Calculated properties

Calculations on the complex formed by a Ge vacancy defect and Ga substituting for Si in zinc-blende Si0.5Ge0.5 (an ordered alloy, net spin 1 μB at charge 0 and 2 μB at charge -1) with r²SCAN (remark: the same atoms are lower as another defect; the spin is unsure; from an extrapolated curve; such barriers missed their lab check, and real ones can be far lower) yield a ΔEb for electron capture, q = 0 (classical, from potential energy curves along the configuration coordinate) of 0.27 eV.

With r²SCAN, we obtain for Cl substituting for As in GaAs (net spin 1 μB at charge +1 and 0 μB at charge 0) (remark: one charge is never the lowest (negative U); one vibration describes it poorly; such barriers missed their lab check, and real ones can be far lower) a ΔEb for electron capture, q = +1 (classical, from potential energy curves along the configuration coordinate) of 0.31 eV.

Calculations on the complex formed by Zr substituting for Si and Al substituting for Si in alpha-quartz SiO2 (P3221, trigonal) (net spin 2 μB at charge +1 and 1 μB at charge 0, in a metastable form at charge 0) with r²SCAN (remark: it has rearranged away from the named sites; the same atoms are lower as another defect; one vibration describes it poorly; one charge would lose its carrier to a band; from an extrapolated curve; such barriers missed their lab check, and real ones can be far lower) yield a hole capture barrier Eb (classical, CCD, initial charge state q = 0) of 2.06 eV.

Calculations on Al on Si's site in ZrSiO4 (I41/amd) (net spin 1 μB at charge 0 and 0 μB at charge -1) with DD-r²SCAN (remark: the same atoms are lower as another defect; the carrier changes its orbital on the way; from an extrapolated curve; such barriers missed their lab check, and real ones can be far lower) yield a hole capture barrier Eb (classical, CCD, initial charge state q = -1) of 0.00 eV.

Calculations on the complex formed by F at an interstitial site and a substitutional Pt impurity in Si (net spin 0 μB at charge +1 and 1 μB at charge 0, in a metastable form at charge 0) with r²SCAN (remark: it has rearranged away from the named sites; the carrier changes its orbital on the way; from an extrapolated curve; such barriers missed their lab check, and real ones can be far lower) yield a ΔEb for electron capture, q = +1 (classical, from potential energy curves along the configuration coordinate) of 0.10 eV and a hole capture barrier Eb (classical, CCD, initial charge state q = 0) of 0.97 eV.

Calculations on Ca on Al's site next to interstitial H in wurtzite AlN (P63mc) (net spin 0 μB at charge 0 and 1 μB at charge -1, in a metastable form at charge -1) with HISS (remark: one charge is never the lowest (negative U); one vibration describes it poorly; the carrier changes its orbital on the way; from an extrapolated curve; such barriers missed their lab check, and real ones can be far lower) yield a ΔEb for electron capture, q = 0 (classical, from potential energy curves along the configuration coordinate) of 0.48 eV, a Marcus electron-capture barrier, q = 0 of 0.53 eV and a Marcus hole-capture barrier, q = -1 of 0.91 eV.

Calculations on an Al vacancy defect in rhombohedral AlLaO3 (net spin 2 μB at charge +1 and 1 μB at charge 0, in a metastable form at charge 0) with r²SCAN (remark: the same atoms are lower as another defect; from an extrapolated curve; such barriers missed their lab check, and real ones can be far lower) yield a hole capture barrier Eb (classical, CCD, initial charge state q = 0) of 0.14 eV and a Marcus hole-capture barrier, q = 0 of 0.16 eV.

With HISS, we obtain for a native C interstitial in diamond (C) (net spin 1 μB at charge -1 and 0 μB at charge -2, in a metastable form at charge -2) (remark: one charge would lose its carrier to a band; such barriers missed their lab check, and real ones can be far lower) a ΔEb for electron capture, q = -1 (classical, from potential energy curves along the configuration coordinate) of 0.04 eV and a Marcus electron-capture barrier, q = -1 of 0.04 eV.

With HSE06, we obtain for F substituting for O in θ-Al2O3 (on the O site with 3 Al neighbours at a mean 1.79 Å, net spin 0 μB at charge +1 and 1 μB at charge 0, in a metastable form at charge +1) (remark: one charge is never the lowest (negative U); such barriers missed their lab check, and real ones can be far lower) a hole capture barrier Eb (classical, CCD, initial charge state q = 0) of 1.52 eV.

With HISS, we obtain for Ir substituting for Ga in GaP (net spin 0 μB at charge 0 and 1 μB at charge -1, in a metastable form at charge -1) (remark: the spin is unsure; from an extrapolated curve; such barriers missed their lab check, and real ones can be far lower) a ΔEb for electron capture, q = 0 (classical, from potential energy curves along the configuration coordinate) of 1.31 eV.

Calculations on C at an interstitial site in monoclinic ZrO2 (P21/c, monoclinic) (net spin 1 μB at charge +3 and 0 μB at charge +2, in a metastable form at charge +2) with r²SCAN (remark: one charge is never the lowest (negative U); such barriers missed their lab check, and real ones can be far lower) yield a ΔEb for electron capture, q = +3 (classical, from potential energy curves along the configuration coordinate) of 0.15 eV and a Marcus electron-capture barrier, q = +3 of 0.07 eV.

Calculations on the complex formed by an O vacancy defect and Ba substituting for Hf in baddeleyite-type HfO2 (on the O site with 3 Hf neighbours at a mean 2.08 Å, net spin 1 μB at charge +1 and 0 μB at charge 0) with HSE06 (remark: one charge is never the lowest (negative U); from an extrapolated curve; such barriers missed their lab check, and real ones can be far lower) yield a ΔEb for electron capture, q = +1 (classical, from potential energy curves along the configuration coordinate) of 1.88 eV.

With r²SCAN, we obtain for Cd substituting for In in bixbyite In2O3 (Ia-3, cubic) (on the In site with 6 O neighbours at a mean 2.19 Å, net spin 2 μB at charge +1 and 1 μB at charge 0) (remark: the same atoms are lower as another defect; from an extrapolated curve; such barriers missed their lab check, and real ones can be far lower) a ΔEb for electron capture, q = +1 (classical, from potential energy curves along the configuration coordinate) of 0.80 eV and a Marcus electron-capture barrier, q = +1 of 1.18 eV.

Calculations on Hg substituting for Ti in rutile TiO2 (net spin 0 μB at charge 0 and 1 μB at charge -1, in a metastable form at charge 0) with r²SCAN (remark: one charge is never the lowest (negative U); depends on the cell's size; the host also self-traps holes; such barriers missed their lab check, and real ones can be far lower) yield a hole capture barrier Eb (classical, CCD, initial charge state q = -1) of 0.08 eV and a Marcus hole-capture barrier, q = -1 of 0.08 eV.

Calculations on Au substituting for Ga in monoclinic Ga2O3 (on the Ga site with 6 O neighbours at a mean 2.00 Å, net spin 0 μB at charge 0 and 1 μB at charge -1) with HSE06 (remark: the host also self-traps holes; such barriers missed their lab check, and real ones can be far lower) yield a hole capture barrier Eb (classical, CCD, initial charge state q = -1) of 0.92 eV and a Marcus hole-capture barrier, q = -1 of 0.64 eV.

Calculations on As substituting for O in ZnO (net spin 1 μB at charge 0 and 0 μB at charge -1) with HSE06 (remark: such barriers missed their lab check, and real ones can be far lower) yield a ΔEb for electron capture, q = 0 (classical, from potential energy curves along the configuration coordinate) of 0.00 eV, a Marcus electron-capture barrier, q = 0 of 0.00 eV and a Marcus hole-capture barrier, q = -1 of 0.73 eV.

Calculations on Nb substituting for Mg in MgO (net spin 2 μB at charge +1 and 3 μB at charge 0) with HISS (remark: the carrier changes its orbital on the way; such barriers missed their lab check, and real ones can be far lower) yield a ΔEb for electron capture, q = +1 (classical, from potential energy curves along the configuration coordinate) of 0.27 eV and a Marcus electron-capture barrier, q = +1 of 0.27 eV.

With DD-r²SCAN, we obtain for Fe substituting for Si in 3C-SiC (net spin 4 μB at charge 0 and 5 μB at charge -1) (remark: such barriers missed their lab check, and real ones can be far lower) a ΔEb for electron capture, q = 0 (classical, from potential energy curves along the configuration coordinate) of 1.08 eV, a Marcus electron-capture barrier, q = 0 of 1.25 eV and a Marcus hole-capture barrier, q = -1 of 0.60 eV.

With DD-r²SCAN, we obtain for the complex formed by F at an interstitial site and P substituting for N in GaN (net spin 0 μB at charge +3 and 1 μB at charge +2, in a metastable form at charge +3) (remark: it has rearranged away from the named sites; one charge is never the lowest (negative U); such barriers missed their lab check, and real ones can be far lower) a hole capture barrier Eb (classical, CCD, initial charge state q = +2) of 0.03 eV and a Marcus hole-capture barrier, q = +2 of 0.04 eV.

With HISS, we obtain for Pd on Ge's site in diamond-cubic Ge (Fd-3m) (net spin 0 μB at charge 0 and 1 μB at charge -1) (remark: the spin is unsure; the carrier changes its orbital on the way; from an extrapolated curve; such barriers missed their lab check, and real ones can be far lower) a ΔEb for electron capture, q = 0 (classical, from potential energy curves along the configuration coordinate) of 0.49 eV.

Calculations on a Te vacancy defect in ZnTe (net spin 1 μB at charge +1 and 0 μB at charge 0) with DD-r²SCAN (remark: one charge is never the lowest (negative U); one vibration describes it poorly; from an extrapolated curve; such barriers missed their lab check, and real ones can be far lower) yield a hole capture barrier Eb (classical, CCD, initial charge state q = 0) of 0.01 eV and a Marcus hole-capture barrier, q = 0 of 0.03 eV.

Calculations on N on O's site in cubic Y2O3 (Ia-3) (net spin 1 μB at charge 0 and 0 μB at charge -1) with DD-r²SCAN (remark: such barriers missed their lab check, and real ones can be far lower) yield a ΔEb for electron capture, q = 0 (classical, from potential energy curves along the configuration coordinate) of 1.33 eV and a Marcus electron-capture barrier, q = 0 of 1.28 eV.

Calculations on Cu on Sn's site in rutile SnO2 (P42/mnm) (net spin 3 μB at charge 0 and 2 μB at charge -1) with r²SCAN (remark: the spin is unsure; such barriers missed their lab check, and real ones can be far lower) yield a ΔEb for electron capture, q = 0 (classical, from potential energy curves along the configuration coordinate) of 0.73 eV.

Calculations on Mn on In's site in zinc-blende InP (F-43m) (net spin 4 μB at charge 0 and 5 μB at charge -1) with r²SCAN (remark: depends on the cell's size; from an extrapolated curve; such barriers missed their lab check, and real ones can be far lower) yield a ΔEb for electron capture, q = 0 (classical, from potential energy curves along the configuration coordinate) of 0.96 eV and a hole capture barrier Eb (classical, CCD, initial charge state q = -1) of 0.08 eV.

Calculations on C substituting for S in 2H-MoS2 (P63/mmc, hexagonal) (net spin 0 μB at charge 0 and 1 μB at charge -1) with r²SCAN (remark: from an extrapolated curve; such barriers missed their lab check, and real ones can be far lower) yield a ΔEb for electron capture, q = 0 (classical, from potential energy curves along the configuration coordinate) of 0.31 eV.

Calculations on Cr substituting for Hf in ordered Hf0.5Zr0.5O2 (Pc, monoclinic) (net spin 1 μB at charge +1 and 2 μB at charge 0) with HSE06 (remark: from an extrapolated curve; such barriers missed their lab check, and real ones can be far lower) yield a ΔEb for electron capture, q = +1 (classical, from potential energy curves along the configuration coordinate) of 2.24 eV.

With HISS, we obtain for vanadium substituting for Si in Si2N2O (Cmc21, orthorhombic) (net spin 1 μB at charge 0 and 2 μB at charge -1) (remark: such barriers missed their lab check, and real ones can be far lower) a ΔEb for electron capture, q = 0 (classical, from potential energy curves along the configuration coordinate) of 2.34 eV, a Marcus electron-capture barrier, q = 0 of 2.14 eV, a hole capture barrier Eb (classical, CCD, initial charge state q = -1) of 1.50 eV and a Marcus hole-capture barrier, q = -1 of 1.39 eV.

Calculations on Ti substituting for B in cubic BAs (net spin 1 μB at charge 0 and 2 μB at charge -1) with DD-r²SCAN (remark: such barriers missed their lab check, and real ones can be far lower) yield a ΔEb for electron capture, q = 0 (classical, from potential energy curves along the configuration coordinate) of 2.34 eV and a Marcus electron-capture barrier, q = 0 of 2.34 eV.

Calculations on the complex formed by Ti substituting for Si and C substituting for Si in β-Si3N4 (P63/m, hexagonal) (net spin 0 μB at charge -2 and 1 μB at charge -3, in a metastable form at charge -2) with r²SCAN (remark: it has rearranged away from the named sites; such barriers missed their lab check, and real ones can be far lower) yield a ΔEb for electron capture, q = -2 (classical, from potential energy curves along the configuration coordinate) of 0.01 eV and a Marcus electron-capture barrier, q = -2 of 0.01 eV.